{"formula": "Ti2Sn3SSe9", "sg": "P1", "xc": "rVV10", "near-Fermi-level density of states (DOS, window half-width ≈ 0.4 eV) [states/eV per atom]": 0.398}
{"formula": "Pd6BBi2", "sg": "Fm-3m", "case": "Sn dopant on a Bi site, 1 in 8", "xc": "MGGAC", "near-Fermi-level density of states (DOS, window half-width ≈ 0.4 eV) [states/eV per atom]": 0.523}
{"formula": "PbCGe2Si6", "sg": "Cm", "xc": "rVV10", "remark": "doubtful: it includes the strain energy of another functional's geometry", "ΔEf [eV/atom]": 0.3}
{"formula": "Al3Co2 (001)", "sg": "I4/mmm", "case": "14.1 Å film", "xc": "DFT (r2SCAN)", "surface energy σ [J m-2]": 1.4}
{"formula": "Cd2Pr", "case": "(10-10) surface slab, about 9 Å thick, with Pb for the outermost Cd", "xc": "DFT (LDA)", "total magnetic moment per atom [μ_B/atom]": 0.8}
{"formula": "wurtzite aluminum nitride", "sg": "P63mc", "case": "Nb dopant on an Al site, 1 in 24", "xc": "r2SCAN+D3(BJ)-ATM", "remark": "doubtful: differences from other cells or methods may come from unequal k-meshes, smearings or other settings", "largest atomic spin magnetic moment [μB]": 0.968}
{"formula": "CaTlSbCl6", "sg": "P312", "case": "(11-20) surface, 3.5 Å film", "xc": "hybrid DFT (HSE06)", "surface energy σ [J m-2]": 0.2}
{"formula": "RuTiZr2N4", "sg": "P21/m", "xc": "PET-OMAD-S (machine-learned potential)", "ΔEf [eV/atom]": -1.4}
{"formula": "SnNi3 (001)", "sg": "Pmmn", "case": "4.5 Å film", "xc": "DFT (r2SCAN)", "near-Fermi-level density of states (DOS, window half-width ≈ 0.2 eV) [states/eV per atom]": 1.296}
{"formula": "CrGeO4 (110)", "sg": "I41md", "case": "4.4 Å film", "xc": "r2SCAN+rVV10", "calculated VBM–CBM gap [eV]": 0.5}
{"formula": "InV5BC", "sg": "Imm2", "xc": "AM05", "remark": "doubtful: it includes the strain energy of another functional's geometry", "ΔEf [eV/atom]": -0.2}
{"formula": "Sn3F8", "sg": "P21/c", "case": "As substituting for Sn (6-fold site), 1 in 12", "xc": "N12-SX", "remark": "doubtful: differences from other cells or methods may come from unequal k-meshes, smearings or other settings", "largest atomic spin magnetic moment [μB]": 0.465}
{"formula": "K2PtCl6-type potassium hexahydridosilicate", "xc": "hybrid DFT (HSE06)", "calculated widest DOS gap near the Fermi level EF [eV]": 3.119, "calculated electronic gap between occupied and empty levels [eV]": 3.119}
{"formula": "chalcopyrite magnesium silicon arsenide", "sg": "I-42d", "case": "Se dopant on a Si site, 1 in 8", "xc": "DFT (r2SCAN)", "energy of substitution [eV]": 2.3}
{"formula": "Mo8Ru", "sg": "I4/mmm", "xc": "DFT (r2SCAN)", "ΔEf [eV/atom]": 0.1}
{"formula": "CdCa2O3", "sg": "P-3m1", "case": "Cl dopant on an O site (next to 3 Ca and 3 Cd), 1 in 12", "xc": "SCAN", "remark": "doubtful: the moment doesn't fit the electron count, so bands are partly filled on this k-mesh", "total spin magnetic moment of the cell [μB]": 0.555, "largest atomic spin magnetic moment [μB]": 0.067}
{"formula": "La7BiSb2N2", "sg": "I4/mmm", "xc": "DFT (r2SCAN)", "near-Fermi-level density of states (DOS, window half-width ≈ 0.4 eV) [states/eV per atom]": 0.771}
{"formula": "Pd4SeS7", "sg": "P3m1", "xc": "rVV10", "near-Fermi-level density of states (DOS, window half-width ≈ 0.4 eV) [states/eV per atom]": 0.370, "mixing energy relative to PdSe2 and PdS2 in the P-3m1 structure [meV/atom]": 1.657}
{"formula": "Sm2SbO2", "sg": "I4/mmm", "xc": "DFT (PBEsol)", "volume per atom [Å3/atom]": 20}
{"formula": "AgHg2AlSe4", "sg": "I-42m", "case": "(100) surface, 15.0 Å film", "xc": "DFT (PBEsol)", "calculated VBM–CBM gap [eV]": 0.8}
{"formula": "SnPt12Y3", "sg": "P4/mmm", "xc": "DFT (r2SCAN)", "cell parameter a [Å]": 4.084, "c [Å]": 16.27}
{"formula": "Pb3Sn2S3Te2", "sg": "Cm", "case": "Se substituting for S (next to 5 Pb and 1 Sn), 1 in 9", "xc": "optPBE-vdW", "calculated widest DOS gap near the Fermi level EF [eV]": 0.688, "calculated electronic gap between occupied and empty levels [eV]": 0.688}
{"formula": "GaCrAg2F8", "sg": "Cmmm", "xc": "DFT (r2SCAN)", "me* [m₀]": 0.58}
{"formula": "CuSr", "sg": "R-3m", "xc": "hybrid DFT (HSE06)", "remark": "doubtful: it includes the strain energy of another functional's geometry", "ΔEf [eV/atom]": -0.1}
{"formula": "Pb2HgSr4", "sg": "R-3m", "case": "K dopant on a Sr site (7-fold site), 1 in 16", "xc": "r2SCAN+rVV10", "energy of substitution [eV]": 1.4}
{"formula": "Ge3C2", "sg": "I-4m2", "xc": "HSEsol", "near-Fermi-level density of states (DOS, window half-width ≈ 0.4 eV) [states/eV per atom]": 0.040}
{"formula": "BiHgCsF6 (11-20)", "sg": "P312", "case": "12.5 Å film", "xc": "DFT (r2SCAN)", "conduction band minimum below the vacuum level [eV]": 2.9}
{"formula": "Ta2Mn", "sg": "I4/mmm", "xc": "hybrid DFT (HSE06)", "remark": "doubtful: it includes the strain energy of another functional's geometry", "ΔEf [eV/atom]": 0.3}
{"formula": "W5Nb2Mo", "sg": "Cmcm", "xc": "PET-OMat-S (machine-learned potential)", "volume per atom [Å3/atom]": 17}
{"formula": "TaI3Br", "sg": "C2/m", "xc": "HSE06+D3", "calculated VBM–CBM gap [eV]": 1.1}
{"formula": "Ga3AlN3As", "sg": "Cm", "case": "neutral F interstitial, 32-atom cell, from the pure elements", "xc": "WC", "remark": "doubtful: it includes the strain energy of another functional's geometry", "ΔEf [eV]": -2.6}
{"formula": "ZrNi4P2", "sg": "P42/mnm", "case": "neutral Ni-on-P antisite, 28-atom cell, from the pure elements", "xc": "DFT (r2SCAN)", "ΔEf [eV]": 3.0}